Simulation summary

* one Ir atom filling a single Co vacancy 3.8 Å beneath the Si-terminated (111) facet of CoSi₂: RPBE on rescaled rev-vdW-DF2 geometries (remark: the same calculation in rev-vdW-DF2 missed its lab check on pure metals; the thin clean slab is slightly more stable with its upper planes slid) energy to replace one cobalt atom with iridium, using solid iridium and ferromagnetic solid cobalt as reservoirs 0.00 eV
* S in place of one Pt atom 4.0 Å below the Si-terminated PtSi(011) surface, axes b < a < c: BEEF-vdW on rescaled rev-vdW-DF2 geometries (remark: the same calculation in rev-vdW-DF2 missed its lab check on pure metals) incorporation energy of S in place of Pt (vs. gaseous H₂S less H₂ for S, crystalline Pt for the removed atom) 2.96 eV
* Ti in place of one Si atom 4.9 Å below the Ni/Si-terminated NiSi(111) surface, axes b < a < c: BEEF-vdW on rescaled rev-vdW-DF2 geometries (remark: the same calculation in rev-vdW-DF2 missed its lab check on pure metals) substitutional formation energy E_form (Ti supplied by solid titanium, Si removed to solid silicon) 0.47 eV
* one In atom filling a single Ir vacancy 0.8 Å beneath the Si-terminated (011) facet of IrSi, In relaxes to an off-site position, axes chosen so that b < a < c: r2SCAN+rVV10 on rescaled rev-vdW-DF2 geometries (remark: the same calculation in rev-vdW-DF2 missed its lab check on pure metals) substitutional impurity formation energy (μ_In set by gaseous InH₃ minus 3/2 H₂, μ_Ir by bulk solid Ir) -1.54 eV
* single Ru_Ir defect on a site 2.2 Å under the stepped (211) surface of Ir: rev-vdW-DF2 (remark: this method missed its lab check on pure metals) substitutional formation energy E_form (Ru supplied by solid ruthenium, Ir removed to solid iridium) -0.21 eV, segregation energy ΔE_seg referenced to a like site 4.6 Å beneath the surface (negative values favour this site) -0.04 eV
* O in place of one Sc atom 4.9 Å below the Al/Sc-terminated Al3Sc(111) surface, O relaxes off the site: r2SCAN+rVV10 on rescaled rev-vdW-DF2 geometries (remark: the same calculation in rev-vdW-DF2 missed its lab check on pure metals) incorporation energy of O in place of Sc (vs. gaseous H₂O less H₂ for O, crystalline Sc for the removed atom) 1.93 eV
* single Cu impurity on a lattice site in the uppermost plane of the stepped (211) surface of Rh: r2SCAN+rVV10 on rescaled rev-vdW-DF2 geometries (remark: the same calculation in rev-vdW-DF2 missed its lab check on pure metals; the slab may have a lower magnetic state) substitutional formation energy E_form (Cu supplied by solid copper, Rh removed to solid rhodium) -0.35 eV, segregation energy ΔE_seg referenced to a like site 4.5 Å beneath the surface (negative values favour this site) -0.75 eV
* Sb in place of one Nb atom in the top plane of the Nb(110) surface: r2SCAN+rVV10 on rescaled rev-vdW-DF2 geometries (remark: the same calculation in rev-vdW-DF2 missed its lab check on pure metals) substitutional impurity formation energy (μ_Sb set by gaseous SbH₃ minus 3/2 H₂, μ_Nb by bulk solid Nb) -3.73 eV, segregation energy ΔE_seg referenced to a like site 4.6 Å beneath the surface (negative values favour this site) -1.20 eV
* Hf in place of one Mo atom 4.4 Å below the Mo(110) surface: BEEF-vdW on rescaled rev-vdW-DF2 geometries (remark: the same calculation in rev-vdW-DF2 missed its lab check on pure metals) substitutional formation energy E_form (Hf supplied by solid hafnium, Mo removed to solid molybdenum) -0.47 eV
* S in place of one Ni atom 0.2 Å below the Al/Ni-terminated NiAl(110) surface, S relaxes off the site: RPBE on rescaled rev-vdW-DF2 geometries (remark: the same calculation in rev-vdW-DF2 missed its lab check on pure metals) substitutional incorporation energy of S from H₂S gas, with H₂ released and the displaced Ni placed in ferromagnetic solid Ni -0.28 eV, segregation energy ΔE_seg referenced to a like site 4.2 Å beneath the surface (negative values favour this site) -3.17 eV
* Al-terminated Al₃Ti(110) surface with one Al atom at 1.1 Å depth replaced by Mg: RPBE on rescaled rev-vdW-DF2 geometries (remark: the same calculation in rev-vdW-DF2 missed its lab check on pure metals) substitutional formation energy E_form (Mg supplied by solid magnesium, Al removed to solid aluminum) 0.92 eV, segregation energy ΔE_seg referenced to a like site 4.0 Å beneath the surface (negative values favour this site) -0.10 eV
* La-for-Ta substitution in amorphous Ru₅₀Ta₅₀, mean of the per-site values: RPBE on r2SCAN geometries (remark: not checked against measurements; a learned potential made the glass; only 2 sites gave a value) formation energy of the substitutional atom, bulk La and Ta references 1.89 eV